Computed values

crystal; symmetry; case; method; remark; result
Y2CSe; R-3m; -; HSE06; -; net spin moment 0.00 μB per atom
orthorhombic Pd2W; Immm; -; r²SCAN; with spin-orbit coupling; energy relative to competing phases 53 meV per atom
hexagonal Au5N3V4; P-6m2; -; r²SCAN; -; "largest local moment 1.01 μ_B; net magnetization 0.00 T; absolute spin polarisation at the Fermi level 0.00 %; FM stabilisation energy against the most favourable competing order -55 meV per magnetic atom"
orthorhombic Sb2SrTe10; C2221; -; an independent-particle absorption spectrum (r2SCAN, shifted to HSE06's gap); -; "independent-particle birefringence Δn in the long-wavelength limit 0.370; polarization anisotropy of the absorption onset 0.04 eV; independent-particle refractive index in the long-wavelength limit 4.55; IPA optical dielectric constant 20.73; maximum theoretical power conversion efficiency (PCE) of a solar absorber layer 50 nm thick 24.7 %; calculated absorption onset relative to the band gap 0.06 eV"
Zn9Ga4Te11; Pmm2; -; r2SCAN+rVV10; -; "volumetric mass density 5.60 g/cm³; energy relative to competing phases 21 meV per atom; cohesive energy of the solid 2.73 eV atom⁻¹"
tetragonal Bi2Ir2NbSc; P-4m2; temperature: 300, grain: 50; Boltzmann equation in PET-MAD, on a structure that the potential relaxed and DFT didn't; -; "orientationally averaged κph at T = 300 K from the BTE with MLIP force constants 6.42 W/m-K; largest principal value of the lattice thermal conductivity tensor at 300 K (machine learning interatomic potential, phonon BTE) 6.50 W/m-K; κL along the lowest-κ direction at 300 K (MLIP, BTE) 6.27 W/m-K; highest-to-lowest directional ratio of lattice thermal conductivity κl at 300 K obtained by solving the BTE with a machine learning potential (MLP) 1.04; average isotopically pure lattice thermal conductivity at 300 K (BTE, machine-learning potential) 6.43 W/m-K; average phonon linewidth-to-frequency ratio at 300 K from the Boltzmann transport equation with a machine-learned interatomic potential 0.76 %"
Si(SeO3)2; P-3; -; r²SCAN; -; average volume per atom 13.3 A^3/atom
Ta4O; I4/mmm; -; r2SCAN, intrinsic part, bands filled at 300 K; -; "spin Hall conductivity (r2SCAN) -613 ħ/e S/cm; SHC for spin along the spin-current direction (r2SCAN) 68 ħ/e S/cm"
tetragonal ordered Cs0.5K0.5I; P4/mmm; -; r²SCAN; -; heat of formation -1.71 eV atom⁻¹
rhombohedral Mg3MnNi3O8; R-3m; -; Boltzmann equation in r2SCAN+U; -; "off-diagonal share of the phonon thermal conductivity at 300 K in an r2SCAN+U BTE calculation 3.95 %; mean relative phonon linewidth at 300 K (BTE, r2SCAN+U) 1.25 %"
Tl2La4Ag4Te9; C2/m; temperature: 300; Boltzmann equation in the hybrid HSE06; -; "average κL at 300 K (HSE06, BTE) 0.30 W/m-K; phonon thermal conductivity κph in the direction where it is lowest, from the Boltzmann equation with HSE06 at 300 K 0.20 W/m-K; highest-to-lowest directional ratio of lattice thermal conductivity κl at 300 K obtained by solving the BTE with HSE06 2.16; average frequency-normalised phonon broadening at 300 K at the HSE06 level 7.8 %; relative coherence contribution to the lattice thermal conductivity at 300 K (HSE06) 50 %"
cubic Pr3SrTe4; Pm-3m; -; r²SCAN; -; "smallest eigenvalue of the plasma frequency tensor 4.76 eV; second-largest principal plasma energy ħω_p as a fraction of the largest 1; solar absorptance of a flat surface 52 %; visible light transmission (VLT) at 200 nm film thickness 19 %; localized surface plasmon resonance quality factor −ε1/ε2 at 555 nm 0.00; spectral reflectance at 555 nm 6 %"